With DD-r2SCAN + one-dimensional multiphonon theory with HSE06 coupling, we obtain for W on Hf's site next to a vacancy of O in monoclinic HfO2 (P21/c) (on the O site with 3 Hf neighbours at a mean 2.08 Å, net spin 1 μB at charge +3 and 2 μB at charge +2) (remark: the spin is unsure; the pair isn't bound at some charges; from an extrapolated curve; other routes probably dominate; such values missed their lab check badly, and real capture can be far faster) a σ_n (direct multiphonon, 300 K, q = +3) of 4.6e-24 cm².
With HSE06-D3(BJ)//r2SCAN+rVV10, we obtain for the etch step (*O)3SiF + ClF3(g) → (*O)2SiF2 + *OClF2 (ClF3 breaking the Si-O back bond) on α-cristobalite SiO2(101) with 4.9 F per nm² (1.63 nm² cell) a calculated electronic band gap of the product-adsorbed thin slab, with surface states included of 4.96 eV.
With ωB97M-V with measured sublimation enthalpies, we obtain for the reaction WOF4(g) + 2 Al(CH3)3(g) → W(s) + 2 Al(CH3)F2(g) + CO(g) + 3 CH4(g) (remark: this method missed its lab check) an enthalpy change of the reaction at 298 K of -4.38 eV.
Calculations on the band of the C-C stretch of CH bonded to two C and Rh (mixed with the bend of CH bonded to two C and Rh; the higher in wavenumber of 2 such; 2 modes per cell) at the reacting site before the step C5H5* + H* → CpH (earlier: CpH dissociates at a bond to H) on bare Rh(111) surface (lateral cell size 1.0 nm²) with r2SCAN+rVV10 (remark: such values missed their lab check in r2SCAN+rVV10) yield a harmonic wavenumber of the lowest mode in the band of 1287 cm^-1 and a harmonic frequency ω of the band's highest-frequency mode of 1315 cm^-1.
Calculations on the reaction CH3OH* → CH3O* + H* on Al/Cu-terminated θ-CuAl2(101) with RPBE//rev-vdW-DF2 (remark: not checked against measurements) yield a reaction energy at infinite separation of the adsorbed species of -0.73 eV.
Calculations on Au incorporated on the Ga sublattice (Au_Ga) in beta-gallia (C2/m) (charge +1, spin 1/2, on the Ga site with 6 O at a mean 2.00 Å, about C1 symmetry, nucleus: Ga with 6 O at 1.91 to 2.19 Å, 3.17 Å from the atom with the most spin) with DFT-HSE06 (remark: the isotropic part lacks core polarization) yield a smallest-magnitude principal value of the ⁶⁹Ga hyperfine tensor of -21.2 MHz, a gallium-69 hyperfine parameter along the principal axis of second-strongest coupling of -22.0 MHz and a largest-magnitude principal value of the ⁶⁹Ga hyperfine tensor of -22.0 MHz.
With optB88-vdW//rev-vdW-DF2, we obtain for HCO adsorbed on Mo(321) precovered with 2.7 CH2CHCH2 per nm² (1.11 nm² cell) (remark: the same calculation in rev-vdW-DF2 missed its lab check on clean surfaces) an energy of formation from CH4(g), H2O(g) and H2(g) of 0.35 eV and a change in E_ads with respect to the pristine surface (positive = less strongly bound) of 0.19 eV.
Calculations on HCOOH(a) → HCO(a) + OH(a) on the iridium (100) surface with rev-vdW-DF2 yield a breaking C-O bond distance at the TS of 1.87 Å, a TS imaginary mode frequency with a frozen slab (absolute value) of 272 cm^-1, a q_Bader(ads) at the TS of -0.53 e and a ΔZPE‡ (forward) of -0.04 eV.
With PBEsol on HSE06 geometries, we obtain for a Mg–Ca defect pair (Mg_Al–Ca_Al) in wurtzite aluminium nitride (charge +1, spin 3/2, about Cs symmetry, nucleus: N with 3 Al at 1.90 to 1.95 Å and 1 Ca at 2.23 Å, 3.76 Å from the atom with the most spin, mean of 2 alike) (remark: a state with opposed spins is lower; the ground state is unsure) a ¹⁴N isotropic hyperfine coupling constant of 4.43 MHz, a ¹⁴N dipolar HFCC A_dip (A∥ = A_iso + 2A_dip) of 7.88 MHz, a ¹⁴N quadrupole coupling constant e²qQ/h of 3.08 MHz and a spin-up minus spin-down electron count in the atom's Voronoi cell of 0.516 electrons.
Calculations on a free-standing (100) slab of nonpolar orthorhombic (Pbcn) Hf0.5Zr0.5O2 with 4 cation layers (indices in the a, b, c = 4.9, 5.7, 5.2 Å setting, Hf/Zr alternating plane by plane, adsorbate-free) with LDA on r2SCAN+rVV10 geometries (remark: not checked against measurements; it may have no barrier to the lower form; only metastable) yield an E_surf (mean of both faces) of 2.06 J/m2, a ΔE vs. bulk monoclinic (P21/c) of 1145.7 meV per cation and a magnitude of the vacuum-level step across the film of 0.00 eV.
With DFT-r2SCAN, we obtain for substitutional Au on the Si site with added H near the Si4O5N2/Si(001) interface (3.4 Å on the silicon side of interface no. 1) (remark: one site in one model; not checked against measurements) an E_t − E_v (0/-1), Si of 0.53 eV.
With PBE0-D3(BJ) on r2SCAN+rVV10 geometries, we obtain for the reaction In-O + HF → In-F + H-O of one molecule with one In-O bond in glassy InGaZnO4 (lowest obtained in a survey of bonds of the same type) (remark: the same calculation in r2SCAN+rVV10 missed its lab check on reaction energies; a learned potential made the glass; the search is unsure in glasses with a metal; the attacked bond doesn't fully break) a reaction energy relative to the gas-phase molecule and the pristine glass (negative = exothermic) of -1.07 eV.
With r2SCAN molecular dynamics, we obtain for the recoil ejection of Cl from the surface of Si(111), with one H on each top Si atom, then modified (added HCl: 3.5 per nm²) (kick along the outward normal to the Cl atom, which has 1 Cl-Si bond to the surface and is outermost, 1.15 nm² cell at 0 K, one trajectory after a recoil of 4.271 eV, the departing fragment being the kicked atoms with any ligands that hung on them, less any that have broken away) an E_kin,n of the outgoing fragment at 293.94 fs of 0.06 eV.
Calculations on the etch step *Ga + *AsH2 + HBr(g) → *Ga-Br + AsH3(g) (HBr turning AsH2 into AsH3; once the site has reacted with 1 HBr) on GaAs(110) with one OH on each top Ga and one H on each top As (lateral cell area of 1.35 nm²) with rev-vdW-DF2//r2SCAN+rVV10 (remark: not checked against measurements; the surface is metastable, as it has a lower form) yield an overall reaction energy, separated reactants to separated products of -0.40 eV.
Calculations on a C atom (bonded to 3 H and C; one of 2 alike) of intact adsorbed HNEt2 on Ru(0001), with a quarter layer of O in hcp hollows (2×2) (coverage 0.99 per nm²) with PBEsol ΔSCF on r2SCAN+rVV10 geometries (remark: its lab check passed, but had no case like this; the hole is probably overscreened in this small cell) yield a C 1s BE (vs. E_F, one-point calibration to experiment) of 284.56 eV.
Calculations on gaseous Pd(C7H5O2)2 (C7H5O2 has SMILES O=c1cccccc1[O-]) (from the crystal with space group P21/c, 4 formula units per primitive cell) with r2SCAN on an unrelaxed geometry taken from a crystal yield a relative energy of S = 1, referenced to S = 0 of 191 kJ mol⁻¹.
With DFT-r2SCAN, we obtain for Rh incorporated on the Ga sublattice (Rh_Ga) in luzonite AlGa3As4 (P-43m) (alloy with ordered site occupancies) a QTAIM charge of the Rh atom with the defect in the +2 charge state of -0.04 e, a QTAIM charge of the Rh atom with the defect in the +1 charge state of -0.03 e and a QTAIM charge of the Rh atom with the defect in the -2 charge state of -0.14 e.
Calculations on interstitial H next to interstitial H in zinc-blende AlAs (F-43m) (charge 0) with DFT-r2SCAN (remark: such values missed their lab check; one k-point can split like atoms by about 0.3 eV) yield a ΔE_B(As 3d) relative to the perfect crystal (initial state, mean of 2 atoms 2.8 Å from the defect centre) of 0.05 eV and a ΔE_B(As 3d) relative to the perfect crystal (initial state, mean of 4 atoms 2.9 Å from the defect centre) of -0.03 eV.
With r2SCAN+rVV10 on r2SCAN geometries, we obtain for one impact of a neutral 5 eV Cl atom on rearranged form of bare β-Si3N4(0001) (incident along the normal, aimed at a point 0.1 Å from the highest Si atom, on a line that passes 0.10 Å from Si 0.6 Å below the top and 1.66 Å from N at the top, slab at 0 K, at the moment of the greatest force on the projectile) (remark: not checked against measurements; one trajectory, not a mean) a relative potential energy (reference: substrate at rest, projectile far from the surface) of 2.73 eV.
Calculations on In-site-doped In2O3 (Ia-3) with [Ge]/([Ge] + [In]) = 1.56% (4.8×10²⁰ cm⁻³) (ordered array of neutral impurities, 6 nearest-neighbor O, pure host's r2SCAN lattice, local symmetry -3, spin-orbit coupling neglected) with LAK on r2SCAN geometries (remark: not checked against measurements; another form is close in energy, and other methods may prefer it) yield a number of free electrons donated by each dopant atom of 1.
Calculations on a surface O atom (bonded to H and Si, and to B of the adsorbate; level with the adsorbate-free surface's top heavy atom) beside intact adsorbed BCl3 on Si0.5Ge0.5(100) with every Si–Ge dimer saturated by OH (on Si) and H (on Ge), adjacent dimers in a row oppositely oriented (surface coverage 0.82 nm⁻²) with PBEsol ΔSCF on r2SCAN+rVV10 geometries (remark: its lab check passed, but had no case like this; one random arrangement of the alloy) yield an E_B(O 1s) (adsorbate-free surface E_vac = 0, calibrated to one experimental line) of 538.61 eV.
Calculations on SiHCl3(ads) → SiHCl2(ads) + Cl(ads) on TaSi2(10-12) (Si termination, Ta precoverage 17.7 nm⁻²) (simulation cell of 1.53 nm² in the surface plane) with harmonic transition-state theory on rev-vdW-DF2 (remark: this method missed its lab check on clean surfaces' barriers; an adsorbed state may be short-lived; it may split as it lands; the layer has a lower arrangement that the search missed; the saddle is mainly another motion than the bond's breaking; further bonds break past the saddle) yield a log10(k_1/s⁻¹), forward step, T = 200 °C of 12.7, a log10(k_1/s⁻¹), forward step, T = 300 °C of 12.7 and a log10(k_1/s⁻¹), forward step, T = 400 °C of 12.8.
Calculations on a Fe monomer at a close-packed step on Nb(110) with RPBE (remark: the same calculation in r2SCAN+rVV10 missed its lab check on metal adatoms; the adatom is metastable, as it's lower once it enters or rearranges the surface; the slab's magnetism may be an artefact) yield an adatom binding energy at the foot of the step, relative to the free atom (negative if bound) of -4.064 eV.
Calculations on ZrO2:La,Sc (P21/c monoclinic), La on 6.25% and Sc on 6.25% of cation sites, compensating vacancies on 3.12% of O sites (0 GPa, Zr28La2Sc2O62 quasirandom supercell, single configuration) with r2SCAN+rVV10 yield a mean atomic charge of La from Bader analysis of 2.15 e, a mean atomic charge of Zr from Bader analysis of 2.67 e, a mean atomic charge of Sc from Bader analysis of 2.11 e and a mean atomic charge of O from Bader analysis of -1.34 e.
Calculations on the reaction TiCpCl3* → Ti(cyclo[CCHCHCHCH])Cl3* + H* on Al-terminated γ-TiAl(110) precovered with 3.7 CH3CH(CH2)CH3 per nm² (simulation cell of 1.37 nm² in the surface plane) with harmonic transition-state theory on optB88-vdW//rev-vdW-DF2 (remark: the same calculation in rev-vdW-DF2 missed its lab check on clean surfaces' barriers; the surface itself rearranges; the layer rearranges into a higher form than its reference, and a lower one may exist; may include a further rebuilding of the surface; may be too fast, as any rise to the separated fragments isn't counted) yield a log10(k_1/s⁻¹), forward step, T = 200 °C of -6.1, a log10(k_1/s⁻¹), forward step, T = 300 °C of -3.0, a log10(k_1/s⁻¹), forward step, T = 400 °C of -0.8 and a base-10 logarithm of the reaction probability per incident gas molecule at 300 °C, if not blocked by the layer of -14.1.
With r2SCAN+rVV10, we obtain for a C atom (bonded to H, 2 C and Pt, and to Al of the surface) of intact adsorbed Pt(MeCp)Me3 on amorphous Al2O3 with a surface fluorine density of 7.2 nm⁻² (surface coverage 0.90 nm⁻²) (remark: one small patch, and a learned potential made the glass; the surface is metastable, as it has a lower form) an interatomic distance between bonded C and H atoms of 1.09 Å, a C-C bond distance of 1.46 Å, an interatomic distance between bonded C and Pt atoms of 2.41 Å, an adsorbate–surface C–Al bond length of 2.29 Å and a height above the topmost non-hydrogen atom of the adsorbate-free surface of 0.5 Å.
With r2SCAN+rVV10, we obtain for the reaction Y-O + NH3 → Y-NH2 + H-O of one molecule with one Y-O bond in glassy Y2Si2O7 (at one representative 2.3 Å Y–O bond, attacked Y coordinated by 7 O, leaving O by 4 Y at 98°, 105° and 125° to that bond) (remark: barely checked against measurements; a learned potential made the glass; other bonds change too; probably about 0.2 eV too low, to judge by coupled cluster on molecules; the search is unsure in glasses with a metal; the attacked bond doesn't fully break) an E_TS (vs. free gas + empty glass) of 2.39 eV and a barrier to reaction from the molecule's energetically most favourable state beside the bond of 2.76 eV.